Computed values

GGA-PBEsol gives In_Ca (site 3 of 3) in CaGeO3 wollastonite in P-1, No. 2 (site fraction 1/6) a calculated maximum bandgap in the neighbourhood of the Fermi energy of 2.539 eV and a calculated energy of the lowest unoccupied state relative to the highest occupied state of 0.000 eV.